First-principles data

cubic CuAl (Pm$\bar{3}$m) by r2SCAN, from the Fermi surface -> directionally averaged Drude plasma energy 7.30 eV
orthorhombic LaMg$_{2}$Ga$_{4}$ (112) (Immm) by r2SCAN -> workfunction 3.90 eV